Simulation summary

When ordered Mg$_{0.5}$Zn$_{0.5}$SiO$_{3}$ in R3 is calculated with DFT-PBE, the directionally averaged hole effective mass (harmonic mean) is 2.229 m0.
When ordered CdS$_{0.6}$Se$_{0.4}$ in R3m (+0.75% axial strain in the [0001] direction) is calculated with DFT-PBEsol, the directionally averaged hole effective mass (harmonic mean) is 0.242 m0, the strain-induced change in total energy is 0.233 meV/atom and the σ (uniaxial, tension positive) is 0.486 GPa.
When a two-dimensional (2D) nanosheet of BiSbSeTe$_{2}$ (both in-plane lattice constants changed by +2%) is calculated with DFT-PBE, the directionally averaged hole effective mass (harmonic mean) is 0.599 m0, the strain-induced change in total energy is 5.470 meV/atom and the mean in-plane 2D stress (positive = tensile) is 1.427 N/m.
When Cd2TiSnO6 in R3 (+1% biaxial strain in the (0001) plane) is calculated with DFT-PBEsol (remark: doubtful), the directionally averaged hole effective mass (harmonic mean) is 1.339 m0.
When Sc$_{3}$YIn$_{2}$Ga$_{3}$N$_{9}$ in P31m is calculated with DFT-PBEsol, the directionally averaged hole effective mass (harmonic mean) is 0.851 m0.
We ran DFT-PBE on ordered Hf$_{0.5}$Zr$_{0.5}$O$_{2}$ in P2$_{1}$/m ([001], [010] shear strain component = +1.12%) (remark: doubtful) and found that its directionally averaged hole effective mass (harmonic mean) is 1.601 m0.
When ordered KTa$_{0.5}$Nb$_{0.5}$O$_{3}$ in P4mm (-1% (001) biaxial strain) is calculated with DFT (r2SCAN) (remark: doubtful), the directionally averaged hole effective mass (harmonic mean) is 1.481 m0.
We ran DFT-PBEsol on ordered Mg$_{0.5}$Cd$_{0.5}$Ge$_{0.5}$Si$_{0.5}$O$_{3}$ in R3 and found that its directionally averaged hole effective mass (harmonic mean) is 1.990 m0.
When NaNbS$_{2}$ in P6$_{3}$/mmc (+1.5% (10-10) biaxial strain) is calculated with DFT-PBEsol, the directionally averaged hole effective mass (harmonic mean) is 0.659 m0, the strain-induced change in total energy is 4.078 meV/atom and the ⟨σ$_{∥}$⟩ (tension positive) is 2.403 GPa.
We ran PBE+D3(BJ) on HfZrS4 in P-3m1 (+1.2% biaxial strain in the (0001) plane) and found that its directionally averaged hole effective mass (harmonic mean) is 0.665 m0, its strain-induced change in total energy is 2.998 meV/atom and its ⟨σ$_{∥}$⟩ (tension positive) is 1.906 GPa.
When H$_{2}$ZnSO$_{5}$ in P-1 (-2.4% (100) biaxial strain) is calculated with DFT (r2SCAN), the directionally averaged hole effective mass (harmonic mean) is 1.871 m0, the strain-induced change in total energy is 6.014 meV/atom and the ⟨σ$_{∥}$⟩ (tension positive) is -3.726 GPa.
When NaSbF6 in Fm-3m (+1.6% uniaxial strain along [110]) is calculated with DFT-PBE (remark: doubtful), the directionally averaged hole effective mass (harmonic mean) is 5.336 m0.
When GaAlO$_{3}$ in R3m (+1.6% biaxial (11-20) strain at constant perpendicular cell length) is calculated with DFT-PBEsol, the directionally averaged hole effective mass (harmonic mean) is 0.759 m0, the strain-induced change in total energy is 6.569 meV/atom and the ⟨σ$_{∥}$⟩ (tension positive) is 7.085 GPa.
We ran DFT-PBEsol on ScNbO$_{4}$ in Cmmm and found that its directionally averaged hole effective mass (harmonic mean) is 2.066 m0, its modulus of rigidity (Hill average) is 92.21 GPa and its E$_{VRH}$ is 239.6 GPa.
When La$_{5}$LuO$_{9}$ in P3m1 is calculated with DFT-PBE (remark: doubtful), the directionally averaged hole effective mass (harmonic mean) is 5.157 m0.
When CSiO$_{4}$ in F-43m is calculated with DFT-PBE (remark: doubtful), the directionally averaged hole effective mass (harmonic mean) is 1.456 m0.
When Y$_{2}$SiGeO$_{7}$ in Cm (-3% axial strain in the [010] direction) is calculated with GLLB-SC (remark: doubtful), the directionally averaged hole effective mass (harmonic mean) is 3.236 m0.
When GeZrTi$_{2}$O$_{8}$ in Imm2 (keeping the HfZrTi$_{2}$O$_{8}$ lattice) is calculated with LAK, the directionally averaged hole effective mass (harmonic mean) is 2.194 m0.
We ran DFT-PBEsol on SrAl$_{2}$HfO$_{6}$ in R32 (remark: doubtful) and found that its directionally averaged hole effective mass (harmonic mean) is 1.004 m0.
When Ge$_{2}$As$_{2}$Te$_{5}$ in P-3m1 is calculated with DFT (LDA) (remark: doubtful: the k-points may have missed a band edge, or a crossing of bands), the directionally averaged hole effective mass (harmonic mean) is 0.072 m0.
When ordered Ge$_{1.5}$Si$_{1.5}$N$_{4}$ in Pm (+2.4% biaxial (100) strain at constant perpendicular cell length) is calculated with DFT-PBE, the directionally averaged hole effective mass (harmonic mean) is 1.202 m0 and the ⟨σ$_{∥}$⟩ (tension positive) is 10.45 GPa.
We ran DFT-PBE on Li$_{2}$NbAsO$_{6}$ in R3 (remark: doubtful) and found that its directionally averaged hole effective mass (harmonic mean) is 3.046 m0.
We ran DFT-PBE on Si2N2O in Cmc21 (+2.4% uniaxial strain along [100]) and found that its directionally averaged hole effective mass (harmonic mean) is 1.964 m0.
We ran DFT (r2SCAN) on InAl$_{5}$N$_{6}$ in Cm (remark: doubtful) and found that its directionally averaged hole effective mass (harmonic mean) is 1.286 m0.
When CuBiF$_{4}$ in R-3m is calculated with DFT (r2SCAN) (remark: doubtful), the directionally averaged hole effective mass (harmonic mean) is 6.666 m0.
When InGa3Al2P6 in P3m1 is calculated with DFT-PBE, the directionally averaged hole effective mass (harmonic mean) is 0.322 m0, the modulus of rigidity (Hill average) is 45.12 GPa, the E$_{VRH}$ is 112.7 GPa, the C$_{11}$ is 142.2 GPa and the C$_{12}$ is 44.07 GPa.
We ran DFT-PBEsol on GeSi11 in Pmm2 and found that its directionally averaged hole effective mass (harmonic mean) is 0.209 m0, its modulus of rigidity (Hill average) is 60.44 GPa, its E$_{VRH}$ is 148.7 GPa, its VRH Poisson's ratio is 0.230 and its theoretical Vickers hardness (H$_{v}$, empirical model) is 9.127 GPa.
We ran DFT-PBEsol on TaVO$_{5}$ in P2/m and found that its directionally averaged hole effective mass (harmonic mean) is 2.011 m0.
When α-Ga$_{4}$GeO$_{8}$ in C2/m is calculated with DFT (LDA), the directionally averaged hole effective mass (harmonic mean) is 3.157 m0.
When cubic perovskite KNbO$_{3}$ is calculated with DFT-PBEsol (remark: doubtful), the directionally averaged hole effective mass (harmonic mean) is 1.485 m0.
When double perovskite ScPb$_{2}$SbO$_{6}$ is calculated with DFT (r2SCAN), the directionally averaged hole effective mass (harmonic mean) is 0.609 m0.
We ran AM05 on AuBr in I4$_{1}$/amd and found that its directionally averaged hole effective mass (harmonic mean) is 0.578 m0.